Relaxed structures from a DFT study of these cases:
- (cyclopentadienyl)tris(dimethylamido)hafnium adsorbed on a full inhibitor layer of (dimethylamino)dimethyl(octyl)silane (bound by SiMe2(nOct)(NMe2) + H* → SiC10H23* + C2H7N; 2.8 per nm²) on amorphous SiO2 with 4.1 OH per nm²
- the reaction O-[C10H23Si]* + HfCp(NMe2)3 → O-Hf(C5H5)(NMe2)2* + [C10H23Si]NMe2 (HfCp(NMe2)3 = (cyclopentadienyl)tris(dimethylamido)hafnium) at a full inhibitor layer of (dimethylamino)dimethyl(octyl)silane (bound by SiMe2(nOct)(NMe2) + H* → SiC10H23* + C2H7N; 2.8 per nm²) on amorphous SiO2 with 4.1 OH per nm²
- the reaction O-H* + HfCp(NMe2)3 → O-Hf(C5H5)(NMe2)2* + HNMe2 (HfCp(NMe2)3 = (cyclopentadienyl)tris(dimethylamido)hafnium) at a full inhibitor layer of (dimethylamino)dimethyl(octyl)silane (bound by SiMe2(nOct)(NMe2) + H* → SiC10H23* + C2H7N; 2.8 per nm²) on amorphous SiO2 with 4.1 OH per nm²
- (cyclopentadienyl)tris(dimethylamido)hafnium adsorbed on a full inhibitor layer of (dimethylamino)dimethyl(octyl)silane (bound by SiMe2(nOct)(NMe2) + H* → SiC10H23* + C2H7N; 2.8 per nm²), less one molecule per cell, on amorphous SiO2 with 4.1 OH per nm²
- the reaction O-H* + HfCp(NMe2)3 → O-Hf(C5H5)(NMe2)2* + HNMe2 (HfCp(NMe2)3 = (cyclopentadienyl)tris(dimethylamido)hafnium) at a full inhibitor layer of (dimethylamino)dimethyl(octyl)silane (bound by SiMe2(nOct)(NMe2) + H* → SiC10H23* + C2H7N; 2.8 per nm²), less one molecule per cell, on amorphous SiO2 with 4.1 OH per nm²
- the reaction O-[C10H23Si]* + HfCp(NMe2)3 → O-Hf(C5H5)(NMe2)2* + [C10H23Si]NMe2 (HfCp(NMe2)3 = (cyclopentadienyl)tris(dimethylamido)hafnium) at a full inhibitor layer of (dimethylamino)dimethyl(octyl)silane (bound by SiMe2(nOct)(NMe2) + H* → SiC10H23* + C2H7N; 2.8 per nm²), less one molecule per cell, on amorphous SiO2 with 4.1 OH per nm²

They can include metastable forms and reference structures, such as a clean host or a free molecule. Learned potentials proposed many of the starting structures, and made any amorphous part.

A slab (C41H101HfN3O60Si32), relaxed in r2SCAN+rVV10 with the first 34 atoms held:
238
Lattice="12.0481 0 0 -0.1842 12.0409 0 0 0 35" pbc="T T F"
H 6.495 8.504 6
H 1.397 2.37 6.221
H 5.891 4.253 6.189
H 11.44 11.547 6.236
O 0.269 11.591 6.618
O 0.771 2.226 6.933
O 8.161 3.645 7.092
H 10.633 4.226 7.212
Si 6.606 3.958 7.436
Si 6.571 8.685 7.449
Si 0.771 0.764 7.654
O 7.192 10.182 7.743
H 2.94 4.14 7.884
Si 9.444 3.98 8.027
O 5.941 2.668 8.147
O 7.549 7.546 8.092
O 5.076 8.57 8.086
O 2.237 0.405 8.21
O 6.488 5.182 8.481
O 9.145 0.083 8.704
O 11.695 0.874 8.784
O 9.067 5.368 8.81
O 3.884 10.753 8.875
O 9.703 2.679 8.951
Si 7.654 6.183 8.968
Si 7.948 10.878 9.001
Si 3.326 0.06 9.346
Si 10.2 1.178 9.301
Si 4.285 9.267 9.312
O 8.806 9.659 9.647
O 2.968 8.441 9.835
O 6.863 11.426 10.101
O 5.329 9.28 10.562
O 2.308 11.819 10.685
Si 3.005 4.29 9.33
O 3.014 5.886 9.455
O 4.475 1.16 9.663
Si 5.363 2.515 9.666
O 4.371 3.737 9.992
O 1.788 3.591 10.148
O 7.305 6.441 10.525
Si 2.857 7.017 10.565
O 6.536 2.638 10.796
O 10.332 1.092 10.909
Si 9.207 9.467 11.208
O 1.412 6.795 11.266
O 10.7 9.983 11.458
O 11.73 3.248 11.591
O 4.143 7.021 11.569
Si 1.298 3.308 11.671
O 9.009 7.955 11.713
Si 7.105 11.463 11.712
O 9.043 3.152 11.833
Si 4.967 8.394 11.908
Si 10.456 2.329 11.962
Si 7.593 2.434 12.009
Si 7.664 7.081 11.96
Si 1.998 0.29 12.131
O 7.909 0.855 12.067
O 8.193 10.354 12.091
O 1.97 1.922 12.217
O 0.315 11.811 12.338
O 6.409 7.985 12.509
O 1.711 4.579 12.624
Si 1.178 6.121 12.726
O 5.87 11.242 12.741
O 3.956 9.239 12.845
Si 11.421 10.585 12.77
O 7.971 5.99 13.097
O 11.715 6.149 13.309
O 0.261 9.346 13.318
O 2.734 11.614 13.261
O 10.738 1.784 13.452
O 7.053 2.774 13.509
O 1.965 7.168 13.708
O 10.345 11.21 13.818
Si 3.341 10.268 13.934
Si 1.157 8.457 14.336
Si 5.936 11.227 14.391
Si 10.248 0.639 14.489
Si 8.331 6.195 14.678
O 8.699 1.004 14.786
Si 7.315 1.82 14.808
O 9.736 7.003 14.795
H 7.215 9.423 14.838
O 6.168 0.702 14.929
Si 11.267 6.525 14.854
O 2.273 9.486 14.881
O 4.525 10.677 14.93
H 4.241 5.926 15.027
O 7.169 10.376 14.985
H 2.163 3.803 15.117
H 0.85 2.619 15.212
H 5.424 4.642 15.287
O 8.6 4.79 15.396
O 7.176 7.104 15.36
O 0.129 7.79 15.387
C 1.498 3.272 15.802
H 7.922 4.218 15.789
O 11.527 5.29 15.82
C 4.882 5.454 15.778
O 11.025 0.701 15.888
H 10.705 9.566 15.937
O 7.169 2.755 16.142
H 4.427 8.567 16.246
H 2.12 2.631 16.434
H 4.232 5.008 16.535
Si 6.046 6.706 16.524
H 1.273 11.552 16.478
H 9.213 10.138 16.676
H 6.552 2.448 16.809
Si 0.484 4.451 16.824
C 10.295 10.048 16.821
C 5.167 8.27 16.989
H 2.245 6.174 17.076
H 5.872 9.097 17.098
Si 11.02 11.718 17.196
H 10.685 2.967 17.483
H 8.907 6.895 17.526
C 0.818 11.741 17.46
H 3.428 10.778 17.608
H 1.255 0.746 17.689
H 10.46 9.375 17.668
H 7.294 5.004 17.84
C 1.599 5.621 17.77
H 4.644 8.15 17.941
C 11.428 3.56 18.02
C 6.978 6.041 18.006
H 9.196 0.54 18.316
H 3.021 4.069 18.28
H 0.988 6.377 18.279
H 1.279 9.777 18.255
C 8.203 6.888 18.366
H 7.908 7.935 18.517
C 1.472 10.83 18.498
C 10.218 0.322 18.643
C 2.978 11.068 18.565
H 3.343 0.107 18.658
H 12.001 2.89 18.666
H 10.9 4.274 18.657
C 2.448 4.855 18.792
H 5.617 10.613 18.767
H 6.289 6.011 18.857
H 4.014 6.325 18.908
H 10.869 7.066 18.978
H 10.618 1.219 19.112
H 9.964 11.581 19.405
H 1.795 4.324 19.496
H 9.135 5.316 19.488
H 1.03 10.997 19.488
C 3.419 5.711 19.594
C 8.931 6.388 19.607
H 3.588 9.264 19.579
C 3.695 10.35 19.699
H 5.005 4.282 19.803
C 5.173 10.72 19.764
C 10.236 7.123 19.874
H 7.913 10.178 19.889
H 10.033 8.19 20.033
H 5.263 11.784 20.02
H 2.859 6.415 20.219
H 0.796 7.449 20.41
C 4.344 4.866 20.459
H 8.271 6.47 20.479
H 5.907 8.831 20.476
H 2.564 0.831 20.581
H 3.219 10.592 20.659
C 5.968 9.89 20.76
H 11.23 5.507 20.881
H 5.627 6.539 20.933
C 7.433 10.296 20.868
H 0.089 0.321 21.039
H 3.752 4.131 21.016
C 11.001 6.566 21.067
H 7.498 11.364 21.109
H 6.994 4.521 21.265
C 2.636 1.491 21.434
C 5.19 5.668 21.44
C 0.251 7.313 21.352
H 11.302 10.754 21.358
H 0.638 2.477 21.483
H 0.018 8.324 21.713
H 8.158 8.42 21.669
H 5.499 9.963 21.75
C 11.433 11.762 21.784
H 10.608 0.143 21.917
C 1.623 2.356 21.908
C 8.183 9.485 21.915
H 1.407 5.611 21.971
H 10.352 6.586 21.951
H 9.23 9.783 21.992
C 6.31 4.845 22.061
H 4.698 1.095 22.187
H 4.543 6.075 22.227
C 3.762 1.627 22.285
C 1.159 6.607 22.356
H 2.107 7.148 22.424
H 5.892 3.926 22.49
H 7.443 6.549 22.718
H 8.985 4.575 22.811
H 3.504 9.158 22.755
H 1.77 9.479 22.921
H 7.728 9.604 22.902
N 0.117 11.711 23.026
C 2.112 3.018 23.053
C 7.101 5.591 23.127
C 3.435 2.569 23.29
C 2.727 9.529 23.442
H 1.566 3.74 23.638
C 8.299 4.798 23.633
H 11.319 9.858 23.601
Hf 2.038 0.519 23.683
H 11.711 5.842 23.745
C 0.549 6.481 23.747
H 5.107 10.707 23.893
N 2.989 10.878 23.884
H 6.437 5.843 23.962
C 11.454 10.881 23.985
H 4.073 2.883 24.103
H 7.985 3.846 24.068
H 0.25 7.461 24.131
H 10.453 11.281 24.205
H 2.693 8.827 24.292
H 8.858 5.346 24.394
H 1.263 6.057 24.457
C 4.269 10.977 24.555
H -0.051 10.808 24.931
H 4.445 11.994 24.92
H 4.317 10.307 25.428
N 1.857 1.011 25.675
H 1.768 3.118 25.655
H 1.83 11.016 26.214
C 1.723 2.284 26.353
C 1.644 11.989 26.67
H 0.769 2.356 26.897
H 2.523 2.424 27.097
H 0.673 11.945 27.188
H 2.596 0.109 27.441

A slab (C41H101HfN3O60Si32), relaxed in r2SCAN+rVV10 with the first 34 atoms held:
238
Lattice="12.0481 0 0 -0.1842 12.0409 0 0 0 35" pbc="T T F"
H 6.495 8.504 6
H 1.397 2.37 6.221
H 5.891 4.253 6.189
H 11.44 11.547 6.236
O 0.269 11.591 6.618
O 0.771 2.226 6.933
O 8.161 3.645 7.092
H 10.633 4.226 7.212
Si 6.606 3.958 7.436
Si 6.571 8.685 7.449
Si 0.771 0.764 7.654
O 7.192 10.182 7.743
H 2.94 4.14 7.884
Si 9.444 3.98 8.027
O 5.941 2.668 8.147
O 7.549 7.546 8.092
O 5.076 8.57 8.086
O 2.237 0.405 8.21
O 6.488 5.182 8.481
O 9.145 0.083 8.704
O 11.695 0.874 8.784
O 9.067 5.368 8.81
O 3.884 10.753 8.875
O 9.703 2.679 8.951
Si 7.654 6.183 8.968
Si 7.948 10.878 9.001
Si 3.326 0.06 9.346
Si 10.2 1.178 9.301
Si 4.285 9.267 9.312
O 8.806 9.659 9.647
O 2.968 8.441 9.835
O 6.863 11.426 10.101
O 5.329 9.28 10.562
O 2.308 11.819 10.685
Si 3.01 4.298 9.329
O 3.029 5.895 9.451
O 4.473 1.161 9.661
Si 5.361 2.515 9.665
O 4.374 3.74 9.99
O 1.792 3.614 10.155
O 7.313 6.441 10.53
Si 2.858 7.018 10.567
O 6.528 2.631 10.801
O 10.325 1.095 10.906
Si 9.204 9.468 11.209
O 1.414 6.783 11.265
O 10.696 9.993 11.451
O 11.722 3.263 11.559
O 4.141 7.025 11.576
Si 1.29 3.322 11.671
O 9.009 7.958 11.722
Si 7.106 11.466 11.712
O 9.031 3.166 11.805
Si 10.447 2.351 11.937
Si 4.967 8.398 11.909
Si 7.591 2.435 12.008
Si 7.666 7.08 11.969
Si 1.993 0.302 12.125
O 7.911 0.857 12.076
O 8.191 10.354 12.091
O 1.966 1.934 12.21
O 0.304 11.838 12.32
O 6.407 7.985 12.516
O 1.683 4.58 12.648
Si 1.161 6.126 12.731
O 5.869 11.243 12.738
O 3.959 9.248 12.843
Si 11.42 10.607 12.756
O 7.965 5.997 13.116
O 11.69 6.182 13.298
O 0.279 9.379 13.292
O 2.724 11.624 13.259
O 10.724 1.817 13.427
O 7.071 2.777 13.515
O 1.945 7.18 13.709
O 10.346 11.23 13.809
Si 3.34 10.28 13.928
Si 1.149 8.48 14.322
Si 5.94 11.226 14.388
Si 10.269 0.669 14.469
H 4.361 6 14.595
Si 8.336 6.158 14.701
O 8.727 1.018 14.821
Si 7.332 1.823 14.813
Si 11.263 6.553 14.848
O 9.719 7.002 14.826
H 7.223 9.419 14.823
O 6.193 0.697 14.928
O 2.278 9.489 14.874
O 4.523 10.69 14.926
O 7.168 10.369 14.982
H 5.202 4.564 15.193
O 8.658 4.734 15.361
O 7.174 7.003 15.443
O 0.092 7.848 15.366
C 4.73 5.502 15.496
O 11.121 0.764 15.821
H 8 4.177 15.806
O 11.615 5.317 15.786
H 10.609 9.623 16.047
O 7.145 2.774 16.13
H 3.857 5.253 16.109
H 0.649 2.641 16.242
H 4.416 8.588 16.166
H 1.412 11.396 16.233
Si 5.895 6.608 16.437
H 2.077 3.657 16.474
H 9.207 10.402 16.777
H 6.757 2.365 16.909
C 1.143 3.326 16.936
C 5.059 8.18 16.945
C 10.277 10.206 16.905
Si 11.204 11.806 17.124
H 5.778 8.956 17.217
C 1.006 11.598 17.229
Si -0.002 4.747 17.278
H 1.608 0.53 17.518
H 10.025 3.363 17.521
H 6.967 4.782 17.725
H 1.396 2.769 17.84
H 1.688 6.491 17.813
H 4.429 7.986 17.818
H 1.296 9.528 17.782
H 10.394 9.577 17.793
H 3.576 10.515 17.805
C 6.535 5.758 17.977
H 0.049 7.02 18.027
C 10.469 4.183 18.091
H 9.753 5.007 18.092
C 0.728 6.186 18.25
H 8.432 6.773 18.203
C 1.457 10.523 18.217
H 9.644 0.817 18.499
C 10.714 0.632 18.628
H 5.651 5.536 18.592
H 5.172 3.202 18.721
H 3.036 4.533 18.655
C 2.909 10.655 18.663
H 11.201 1.598 18.777
C 7.545 6.551 18.811
H 7.395 1.886 18.854
H 3.082 11.679 19.022
H 6.255 0.548 19.115
H 10.606 3.851 19.123
H 7.126 7.526 19.089
H 0.828 10.551 19.114
H 3.089 8.646 19.4
H 10.841 0.043 19.541
H 4.099 2.027 19.461
H 5.391 9.769 19.488
C 6.858 1.311 19.618
C 4.819 2.823 19.691
C 2.834 4.402 19.725
H 2.093 3.599 19.804
H 8.266 4.785 19.804
C 0.856 6.04 19.783
C 3.253 9.667 19.767
H 1.079 0.556 19.907
C 7.964 5.805 20.075
H 2.937 6.516 20.078
H 11.02 9.756 20.067
H 7.617 0.798 20.212
H 0.15 5.285 20.156
H 9.959 6.607 20.192
C 2.251 5.687 20.295
H 0.554 6.981 20.256
C 4.668 9.794 20.312
C 4.108 3.952 20.427
C 5.992 2.234 20.466
H 4.796 4.801 20.534
H 2.548 9.794 20.601
H 7.088 5.693 20.727
C 1.283 1.052 20.841
C 9.089 6.475 20.85
H 5.045 7.734 20.814
H 4.787 10.779 20.785
H 6.609 3.046 20.867
H 9.008 10.9 20.928
H 11.59 2.429 21.064
H 8.778 7.485 21.143
H 0.386 9.61 21.131
C 11.343 9.684 21.118
H 5.605 1.688 21.335
C 5.006 8.707 21.324
H 7.13 8.987 21.313
H 3.862 3.629 21.445
H 2.21 5.606 21.389
H 3.188 0.109 21.496
C 0.478 2.051 21.451
H 10.944 8.737 21.505
C 2.401 0.826 21.677
H 9.942 4.736 21.801
C 9.438 10.838 21.941
N 10.884 10.805 21.91
C 6.32 8.95 22.05
C 9.504 5.701 22.097
H 4.192 8.627 22.056
H 11.395 6.68 22.381
H 9.031 9.922 22.398
H 6.294 9.943 22.517
H 9.081 11.694 22.517
C 1.109 2.442 22.654
H 8.606 5.462 22.677
H 6.63 6.895 22.666
C 2.29 1.683 22.798
Hf 0.322 0.002 22.886
C 10.495 6.464 22.969
C 6.619 7.896 23.105
H 10.058 7.438 23.225
H 10.519 2.618 23.43
H 0.743 3.173 23.358
H 2.98 1.748 23.626
H 7.589 8.059 23.582
H 1.311 8.515 23.656
H 3.29 9.836 23.726
H 11.766 9.266 23.836
N 1.331 10.63 23.789
H 5.857 7.902 23.888
H 3.203 11.592 23.92
H 11.359 4.792 24.013
C 0.762 9.337 24.143
N 11.027 0.741 24.233
C 2.722 10.655 24.193
H 9.211 1.809 24.296
C 10.299 1.986 24.291
C 10.901 5.756 24.258
H 8.995 4.859 24.82
H 11.68 6.346 24.752
H 10.531 2.559 25.202
C 9.746 5.538 25.229
H 0.813 9.159 25.229
H 2.827 10.531 25.282
H 10.986 10.968 25.302
H 9.364 11.679 25.271
C 10.439 11.912 25.324
H 9.247 6.484 25.456
H 10.094 5.111 26.171
H 10.809 0.336 26.303

A slab (C30H78O60Si32), relaxed in r2SCAN+rVV10 with the first 34 atoms held:
200
Lattice="12.0481 0 0 -0.1842 12.0409 0 0 0 32.5" pbc="T T F"
H 6.495 8.504 6
H 1.397 2.37 6.221
H 5.891 4.253 6.189
H 11.44 11.547 6.236
O 0.269 11.591 6.618
O 0.771 2.226 6.933
O 8.161 3.645 7.092
H 10.633 4.226 7.212
Si 6.606 3.958 7.436
Si 6.571 8.685 7.449
Si 0.771 0.764 7.654
O 7.192 10.182 7.744
H 2.94 4.14 7.884
Si 9.444 3.98 8.027
O 5.941 2.668 8.148
O 7.549 7.546 8.092
O 5.076 8.57 8.086
O 2.237 0.405 8.21
O 6.488 5.182 8.481
O 9.145 0.083 8.704
O 11.695 0.874 8.784
O 9.067 5.368 8.81
O 3.884 10.753 8.875
O 9.703 2.679 8.951
Si 7.654 6.183 8.968
Si 7.948 10.878 9.001
Si 3.326 0.06 9.347
Si 10.2 1.178 9.301
Si 4.285 9.267 9.312
O 8.806 9.659 9.647
O 2.968 8.441 9.835
O 6.863 11.426 10.101
O 5.329 9.28 10.562
O 2.308 11.819 10.685
Si 3.012 4.297 9.332
O 3.018 5.893 9.466
O 4.472 1.163 9.661
Si 5.364 2.515 9.665
O 4.38 3.744 9.989
O 1.802 3.603 10.161
O 7.298 6.47 10.509
Si 2.856 7.023 10.576
O 6.537 2.631 10.79
O 10.346 1.098 10.905
Si 9.172 9.472 11.22
O 1.413 6.796 11.283
O 10.659 10.003 11.476
O 11.73 3.27 11.561
O 4.132 7.035 11.589
Si 1.296 3.314 11.676
O 8.996 7.965 11.748
Si 7.088 11.509 11.704
O 9.047 3.169 11.788
Si 10.457 2.353 11.938
Si 4.986 8.392 11.92
O 7.956 0.874 12.04
Si 7.604 2.449 11.999
Si 7.67 7.05 11.961
Si 1.991 0.291 12.128
O 8.137 10.352 12.109
O 1.964 1.924 12.221
O 0.296 11.832 12.315
O 6.413 7.935 12.528
O 1.682 4.578 12.654
Si 1.151 6.121 12.737
O 5.827 11.382 12.711
Si 11.413 10.61 12.765
O 4.016 9.258 12.881
O 8.01 5.867 12.981
O 11.67 6.167 13.29
O 0.271 9.381 13.301
O 2.703 11.593 13.261
O 10.766 1.812 13.426
O 7.057 2.798 13.487
O 1.912 7.16 13.747
O 10.339 11.23 13.827
Si 3.358 10.276 13.956
Si 1.128 8.478 14.339
H 7.841 10.232 14.251
Si 5.91 11.36 14.365
Si 10.269 0.686 14.471
Si 8.485 5.669 14.52
O 9.175 4.196 14.632
O 8.715 1.014 14.753
Si 7.371 1.917 14.834
Si 11.24 6.52 14.841
O 9.649 6.776 14.875
O 2.287 9.463 14.878
O 7.109 10.397 14.855
O 4.52 10.782 14.939
O 6.18 0.817 14.952
H 9.945 4.142 15.211
H 4.977 7.884 15.193
O 0.014 7.85 15.349
H 4.156 5.103 15.35
O 7.232 5.882 15.464
O 11.62 5.269 15.78
O 11.081 0.764 15.855
H 2.104 3.555 15.935
H 9.947 9.76 16.049
O 7.317 2.816 16.185
C 5.354 7.852 16.22
H 0.729 2.509 16.313
H 5.031 3.884 16.276
C 4.668 4.912 16.298
H 6.111 8.633 16.306
H 1.094 11.223 16.254
Si 6.03 6.155 16.552
C 1.371 3.302 16.705
H 8.676 10.779 16.729
H 6.763 2.434 16.869
H 4.52 8.113 16.876
C 9.687 10.4 16.896
H 3.926 4.993 17.095
H 2.136 6.463 17.07
Si 0.35 4.781 17.17
C 0.615 11.007 17.216
Si 10.946 11.745 17.152
H 0.521 9.913 17.252
H 3.383 11.192 17.269
H 1.918 2.899 17.562
H 8.723 6.826 17.607
C 1.395 6.187 17.832
H 9.661 9.76 17.78
H 10.384 3.577 17.94
H 0.768 7.077 17.969
C 6.82 6.034 18.245
H 7.641 8.038 18.24
H 2.875 9.787 18.177
C 2.942 10.882 18.223
H 1.798 0.521 18.345
H 5.707 11.196 18.262
C 1.541 11.467 18.342
C 11.038 4.345 18.361
H 7.176 5.006 18.394
C 7.989 7.01 18.402
H 9.754 1.144 18.622
H 10.427 5.227 18.563
C 10.745 0.686 18.685
H 11.475 1.481 18.848
H 3.797 7.12 18.8
H 10.58 7.577 18.924
H 2.642 4.884 19.039
H 6.069 6.215 19.023
C 2.106 5.837 19.146
H 5.297 9.713 19.097
C 5.292 10.806 19.202
H 11.414 3.974 19.317
H 8.05 11.026 19.308
H 1.113 11.192 19.314
C 3.859 11.29 19.365
H 4.041 0.344 19.458
H 10.757 0.037 19.565
C 3.099 6.894 19.617
H 9.635 8.866 19.632
C 8.701 6.939 19.75
H 2.57 7.832 19.825
C 9.939 7.824 19.782
H 1.361 5.67 19.935
H 8.977 5.9 19.966
H 0.46 8.513 20.08
H 7.573 9.59 20.184
C 7.609 10.684 20.251
H 3.455 10.908 20.313
C 6.186 11.208 20.367
H 6.388 0.261 20.453
H 8.01 7.236 20.549
H 5.477 7.884 20.523
H 4.457 5.555 20.604
C 3.891 6.464 20.845
C -0.09 8.689 21.012
H 11.592 9.723 20.952
C 10.764 7.742 21.057
H 11.118 6.712 21.204
H 5.746 10.839 21.303
H 8.797 0.148 21.447
C 4.85 7.532 21.354
H 9.488 10.659 21.355
C 8.492 11.103 21.418
H 3.2 6.183 21.649
H 4.278 8.408 21.688
H 10.124 7.974 21.916
H 1.726 9.224 22.025
H 6.351 6.2 22.112
H 1.265 7.546 22.227
C 0.866 8.566 22.194
H 7.229 8.57 22.174
H 8.053 10.794 22.371
C 5.753 7.044 22.479
C 6.685 8.123 23.013
H 5.142 6.648 23.299
H 6.089 8.933 23.449
C 0.224 8.909 23.533
H 11.841 9.914 23.51
H 8.309 6.817 23.603
H 11.471 8.212 23.785
C 7.681 7.599 24.038
H 0.954 8.878 24.344
H 8.34 8.391 24.401
H 7.169 7.168 24.902
